First-principles data

* Ba2ScRuO6 (Fm-3m): SevenNet-0 (machine-learned potential) (remark: not the ground state) formation energy from the elements -2.5 eV atom⁻¹
* ZrLi₂RbCsSe₄ (P2): r²SCAN formation energy from the elements -1.5 eV atom⁻¹
* CuCs₅SbAs (R3m): r²SCAN+D3(BJ)-ATM formation energy from the elements -0.5 eV atom⁻¹
* SbTe₅ (P2/m): LDA formation energy from the elements 0.0 eV atom⁻¹
* HfFeIrIn (F-43m): LDA formation energy from the elements -0.5 eV atom⁻¹
* K₂H₂S (I4/mmm): PET-OMAD-S (machine-learned potential) formation energy from the elements -0.6 eV atom⁻¹
* LiGaSeS (I212121): rev-vdW-DF2 formation energy from the elements -1.0 eV atom⁻¹
* FeMnCa₄N₄ (Cm): HSE06 (remark: not the ground state; doubtful) formation energy from the elements -0.7 eV atom⁻¹
* NaLiZnO2 (P3m1): PBEsol formation energy from the elements -1.6 eV atom⁻¹
* V₂W₄CN₅ (P3m1): PBEsol formation energy from the elements -0.5 eV atom⁻¹
* B₆As₃PSb₂ (P1): optB86b-vdW (remark: doubtful: it includes the strain energy of another functional's geometry) formation energy from the elements 0.1 eV atom⁻¹
* Zn₃BeSeTe₂S (Pmm2): r²SCAN formation energy from the elements -0.7 eV atom⁻¹
* Cs2RbKF4 (P2/m): r²SCAN+D3(BJ) formation energy from the elements -2.9 eV atom⁻¹
* InAgAu₂Cu (P3m1): r²SCAN formation energy from the elements 0.0 eV atom⁻¹
* Sn2GeSi (Pmm2): optB88-vdW (remark: doubtful: it includes the strain energy of another functional's geometry) formation energy from the elements 0.1 eV atom⁻¹
* KHBr₂ (I4/mcm): SevenNet-0 (machine-learned potential) formation energy from the elements -1.1 eV atom⁻¹
* Y₄C₂SbAs (P-6m2): r²SCAN formation energy from the elements -0.9 eV atom⁻¹
* ordered Ga₀.₅Al₀.₅N (P3m1): TM formation energy from the elements -1.0 eV atom⁻¹
* ZnPbSn2Te4 (P2/m): PET-OMAD-S (machine-learned potential) formation energy from the elements -0.3 eV atom⁻¹
* AuScO₂ (R-3m): SCAN+rVV10 formation energy from the elements -2.5 eV atom⁻¹
* CuPd₃ (Pmmm): HSE06 formation energy from the elements -0.1 eV atom⁻¹
* Au₃Ca₂Si (Pmm2): PET-OMAD-S (machine-learned potential) formation energy from the elements -0.7 eV atom⁻¹
* La₂AsTe (P4/mmm): LDA formation energy from the elements -1.6 eV atom⁻¹
* Ni₂W₃ (C2/m): SevenNet-l3i5 (machine-learned potential) formation energy from the elements 0.0 eV atom⁻¹